## GB diffusion of Si in the Σ5 (210)[001] symmetric tilt GB of fcc Ir
PBEsol results
remark: the same calculation in r2SCAN missed its lab check
activation energy for diffusion along [001] (including any defect formation energy): 2.32 eV
activation energy for diffusion along [1-20] (including any defect formation energy): 2.79 eV
activation energy in the easiest direction minus the bulk value: -1.29 eV
Qgb − Qv + E_seg (minimum over directions, E_seg < 0 for segregation): -2.57 eV

## diffusion of Nb along the (10-11)[1-210] symmetric tilt GB in hcp Ru
PBEsol results
remark: the same calculation in r2SCAN missed its lab check
activation energy for diffusion along [1-210] (including any defect formation energy): 4.08 eV
activation energy for diffusion along [10-1-2] (including any defect formation energy): 4.83 eV
activation energy in the easiest direction minus the bulk value: -1.26 eV
Qgb − Qv + E_seg (minimum over directions, E_seg < 0 for segregation): -1.68 eV

## intragranular diffusion of Se in bulk Rh
PBEsol results
remark: the same calculation in r2SCAN missed its lab check
activation enthalpy of diffusion, including any defect formation enthalpy: 3.03 eV

## grain-boundary diffusion of H in the bcc Mo Σ13 (510)[001] symmetric tilt boundary
PBEsol results
remark: the same calculation in r2SCAN missed its lab check
activation energy for diffusion along [001] (including any defect formation energy): 0.40 eV
activation energy for diffusion along [1-50] (including any defect formation energy): 1.24 eV
activation energy in the easiest direction minus the bulk value: 0.24 eV
Qgb − Qv + E_seg (minimum over directions, E_seg < 0 for segregation): -0.82 eV